First-principles data

We ran DFT-PBE on beta-O7Si2Y2 (space group C2/m) and found that its minimum pair distance r_min around Y sites is 2.257 Å.